First-principles data

crystal, symmetry, system, theory, remark, result
HgPBr, Cm, -0.75% (001) biaxial strain, PBE+D3(BJ), -, calculated bandgap 0.00 eV
GeSb2Te4, -, two-dimensional (2D) nanosheet, PBEsol, doubtful, ionization potential 4.55 eV
HfNCl, -, sheet, PBE, -, average in-plane Young's modulus of the sheet 124.3 N/m
Pt8MoHf, P-1, -, PET-MAD-S 1.6 (machine-learned potential), -, incompressibility 212 GPa
Zr2HfN3, P2/m, -, PBE, -, incompressibility 253 GPa
Al3GaIn2N6, P3m1, under 10 GPa, PBEsol+D3(BJ), -, calculated bandgap 1.24 eV
Nb2TaCaO6, Amm2, -, MACE-MPA-0 (machine-learned potential), -, E_f -2.38 eV atom⁻¹
Cu5Ta, P6322, -, EAM (force field), -, elastic tensor component C44 42.21 GPa; Poisson's ratio (Voigt–Reuss–Hill average) 0.337; polycrystalline P-wave velocity 4.189 km s⁻¹; polycrystalline transverse sound velocity 2.080 km s⁻¹; θ_D from the mean sound velocity 300.9 K
MoCrN2, P-6m2, at the lattice parameters of TiMoN2, PBEsol, -, magnetization M 0.32 μB per atom
Zr2BaO5, C2/m, -, rigid-ion Morse (force field), -, incompressibility 129 GPa
Sn2GeSiO6, R3, -, SevenNet-l3i5 (machine-learned potential), -, shear modulus (VRH average) 17.96 GPa; Young's modulus E in the Hill approximation 45.99 GPa; elastic tensor component C11 174.4 GPa; elastic tensor component C12 55.11 GPa; elastic tensor component C13 4.02 GPa; elastic tensor component C33 16.41 GPa
Al6TaNb, Cmmm, -, WC, -, N(E) within ~0.2 eV of E_F 0.149 states/eV per atom